First-principles data

ilmenite-type magnesium metagermanate(0001) surface in R-3, 18.6-Å-thick slab; PBE; surface energy 0.9 J/m²
Mg4H2O5 in P-3m1; HSE06@PBE; computed band gap 6.2 eV
GaAlNP in P3m1; SevenNet-0 (machine-learned potential) (remark: without LO-TO splitting); top optical phonon 602 cm⁻¹
GaF3 in R-3c, neutral Ga vacancy, 32-atom cell; PBE; computed widest gap near the Fermi level 3.607 eV; computed gap between filled and empty levels 0.514 eV [expt.: undoped GaF3 (rhombohedral, R-3c): band gap 9.6 eV]
α-quartz silica in P3221; PBE; static permittivity 5 [expt.: static permittivity 4.6 (quartz, at 1 kHz)]
Si4Ge3C in P-43m; PBEsol; density 3.928 g/cm³; mean distance to the nearest neighbour 2.148 Å; lattice constant a 5.250 Å; mean distance from Ge to its 4 nearest neighbours 2.373 Å; mean distance from C to its 4 nearest neighbours 2.013 Å
CuAl3(111) surface in Pm-3m, 6.7-Å-thick slab; PBEsol (remark: doubtful); density of states within about 0.2 eV of the Fermi level 0.407 states/eV per atom
ZrPtSi in F-43m, neutral Cu in an interstitial position (Cu_i), 24-atom supercell, elemental reference states; PBEsol; defect formation energy 1.3 eV
In3GaAs4 in P-43m, neutral In-on-As antisite defect (In_As), supercell size: 32 atoms; PBEsol; net spin moment of the cell 0.022 μB; largest spin moment on one atom 0.002 μB
InAl3O6 in R3; PBEsol+D3(BJ); hole mass (harmonic mean over directions) 2.314 m_e
Mg2CdO3(110) surface in I4/mmm, 4.4-Å-thick slab; PBE; electron affinity 3.2 eV
In3AlGaN5 in Cm; GFN1-xTB (tight binding); bulk modulus 84 GPa